DFT results

1. Sc4RhCu2In (R-3m), at 8 GPa: r²SCAN density of states within about 0.2 eV of the Fermi energy 0.578 states/eV per atom
2. InGa2Se4 (P-42m), +2.4% biaxial strain in the (100) plane, other dimensions held: PBEsol density of states within about 0.2 eV of the Fermi energy 0.332 states/eV per atom, mean in-plane stress σ∥ (positive = tensile) 1.369 GPa
3. SrNi2P2 (I4/mmm), +2.4% biaxial strain in the (110) plane, other dimensions held: PBEsol density of states within about 0.2 eV of the Fermi energy 0.620 states/eV per atom, energy difference ΔE with respect to the unstrained lattice 8.099 meV per atom, mean in-plane stress σ∥ (positive = tensile) 3.371 GPa
4. TiSi3NbC5 (P3m1), -1% uniaxial strain along [0001]: optB88-vdW density of states within about 0.2 eV of the Fermi energy 0.320 states/eV per atom
5. CuIn3 (Pm-3m): r²SCAN density of states within about 0.2 eV of the Fermi energy 0.440 states/eV per atom, mean Fermi speed 12.73 10⁵ m/s
6. YHf2Al4 (I4/mmm): BEEF-vdW (remark: doubtful: the average over energy may be far from the value at the Fermi level itself, and can even change the other way) density of states within about 0.2 eV of the Fermi energy 0.785 states/eV per atom
7. D022 TaPd3 (I4/mmm): LDA density of states within about 0.2 eV of the Fermi energy 0.368 states/eV per atom, mean Fermi speed 5.199 10⁵ m/s
8. Co3CuAl4 (P3m1): PBEsol density of states within about 0.2 eV of the Fermi energy 0.865 states/eV per atom, near-EF spin polarization -41.19 %, largest on-site spin moment 1.375 μ_B